Computed values

Within r2SCAN, wurtzite GaN with Y on 16.7% of the cation sites ((0001) film at +3% biaxial strain, one quasi-random Ga40Y8N48 cell) (remark: not checked against measurements) is found to have an a of 3.391 Å and a lattice parameter c of 5.137 Å.
Within transition-state theory on r2SCAN+rVV10, one H2 molecule in a-SiN:H with 20 at.% H (Si₄₄N₆₂H₂₆ model) (at one cell's bottleneck, in a ring of 8 Si and 8 N atoms, centred 1.86 Å from the nearest atom of the undisturbed glass, closest contact H to N 1.91 Å) (remark: not checked against measurements; the glass is a bond-switching model; uncertain by an order of magnitude or more; a real film may be far more permeable) is found to have a log₁₀ gas permeability in mol·m/(m²·s·Pa), that cell, dilute limit, 25 °C of -30.9, a log₁₀ gas permeability in mol·m/(m²·s·Pa), that cell, dilute limit, 200 °C of -24.5 and a log₁₀ gas permeability in mol·m/(m²·s·Pa), that cell, dilute limit, 400 °C of -21.2.
Within r2SCAN-D4/SMD//B3LYP-D4 with no outer waters, the aqueous conversion of [Co(C2H3O2)(H2O)5]⁺ (octahedral, quartet, ligand bound by 1 carboxyl O) to [Co(C2H3O2)(H2O)3]⁺ (trigonal bipyramidal, quartet, ligand bound by 2 carboxyl O) (balanced by liquid water; ligand, in any protonation state: acetate) (remark: not checked against measurements) is found to have a standard-state Gibbs free energy change (25 °C) of 19.4 kJ mol⁻¹.
the gas-phase reaction Y(NHMe)3 → YH(NHMe)2 + HN=CH2 was studied in transition-state theory on PBE0-D3(BJ) (remark: not checked against measurements; the saddle lies below the separated products), where its log10 of the high-pressure-limit unimolecular rate constant k∞ in s⁻¹ at 200 °C equals -5.7, its log10 of the high-pressure-limit unimolecular rate constant k∞ in s⁻¹ at 300 °C equals -1.5 and its log10 of the high-pressure-limit unimolecular rate constant k∞ in s⁻¹ at 400 °C equals 1.4.